At the r2SCAN+rVV10 level, a Pca2_1 HfO2 (001) slab in vacuum (6 cation layers) (polar along c, 1×2 in-plane supercell, 2 ion pairs adsorbed (OH⁻ on the positive side, H⁺ on the negative side), 2 substitutional lutetium on hafnium sites and 1 oxygen vacancy per 52 Å² supercell, dopants in the cation plane nearest the negative polar surface) (remark: this method missed its lab check) shows a segregation energy from the film's middle (negative if favorable) of -0.183 eV per Lu.